r²SCAN+SOC predicts that NbPtCu(11-20) [P-6m2] (4.3 Å film) has a computed electronic band gap of 0.00 eV.
PBEsol predicts that Ti2VO4(100) [Fdd2] (9.5 Å film) has a computed electronic band gap of 0.00 eV.
WC predicts that a (001)-oriented film of zirconium dioxide (ZrO2) (about 8 Å thick, with S for the outermost O) has a computed electronic band gap of 1.39 eV.
PBEsol gives the (100) surface of Zr2Co2Au [P4/mbm] (6.9 Å film) a computed electronic band gap of 0.00 eV.
HSE06 predicts that IrPtGe4 [I41/amd] has a computed electronic band gap of 0.00 eV.
HSE06 predicts that a (010)-oriented film of Ir2Pt (about 12 Å thick, with Rh for the outermost Ir) has a computed electronic band gap of 0.00 eV.
HSE06 predicts that SrPd2Au4 [I4/mmm] has a computed electronic band gap of 0.00 eV.
HSE06 predicts that MoIr2 [Cmcm] has a computed electronic band gap of 0.00 eV.
HSE06 predicts that Bi5Sb3O14 [P-1] has a computed electronic band gap of 2.38 eV.
HSE06 gives Ba2PbNb2O8 [R-3m] a computed electronic band gap of 4.57 eV.
r²SCAN predicts that Cs4PtO4(010) [C2/m] (6.6 Å film) (remark: doubtful: the gap is so narrow that the bands may be crossed or inverted) has a computed electronic band gap of 0.12 eV.
DD-PBE0 gives CsVN2 [I41/amd] a computed electronic band gap of 0.81 eV.
v2-sregTM gives TiTaO4(001) [P2/c] (5.0 Å film) a computed electronic band gap of 0.00 eV.
HSE06 predicts that BaSr3Pd(100) [I4mm] (9.1 Å film) has a computed electronic band gap of 0.00 eV.
r²SCAN+rVV10 predicts that SrMgPdGe2(100) [I-4m2] (6.4 Å film) has a computed electronic band gap of 0.00 eV.
r²SCAN+SOC gives WRu2Ga [P4/mmm] a computed electronic band gap of 0.00 eV.
r²SCAN gives a (001)-oriented film of Hf4VC5 (about 11 Å thick ({100} on the underlying cubic axes), with Si for the outermost C) a computed electronic band gap of 0.00 eV.
r²SCAN predicts that Nb3Rh7(100) [C2/m] (20.6 Å film) has a computed electronic band gap of 0.00 eV.
r²SCAN predicts that a (010)-oriented film of Mg5Rh6Bi (about 13 Å thick ({110} on the underlying cubic axes), with Li for the outermost Mg) has a computed electronic band gap of 0.00 eV.
HSE06 predicts that LiAl5S4Se4 [P-42m] has a computed electronic band gap of 3.52 eV.
PBEsol+DMFT predicts that MnFeCo3PtNi2 [P2/m] has a computed electronic band gap of 0.00 eV.
sX-LDA predicts that HgAs2(10-11) [P-3m1] (13.9 Å film) has a computed electronic band gap of 0.00 eV.
HSE06 gives ZrRuNiIn(110) [F-43m] (6.7 Å film) a computed electronic band gap of 0.00 eV.
B1WC gives Al2SeSTe [Cc] a computed electronic band gap of 3.50 eV.
HISS predicts that Nb4AgSnC2 [P-6m2] has a computed electronic band gap of 0.00 eV.
PBEsol predicts that the (010) surface of LaCrS3 [Pnma] (7.5 Å film) has a computed electronic band gap of 0.00 eV.
HISS gives the (100) surface of NaAlSe2 [I4/mcm] (3.8 Å film) a computed electronic band gap of 4.11 eV.
HSE06 gives Ti5AlPb2(100) [I4/mcm] (10.6 Å film) a computed electronic band gap of 0.00 eV.
r²SCAN gives the (100) surface of BaAg3In [I4mm] (5.0 Å film) a computed electronic band gap of 0.00 eV.
vdW-DF3-opt2 gives a (010) film of CrRh2 (about 14 Å thick ({10-10} on the underlying hexagonal axes), with Ir for the outermost Rh) a computed electronic band gap of 0.00 eV.
r²SCAN gives Li2UBr6(110) [C2/m] (11.3 Å film) a computed electronic band gap of 0.92 eV.
r²SCAN-L predicts that Ba2PtSi [R3m] has a computed electronic band gap of 0.00 eV.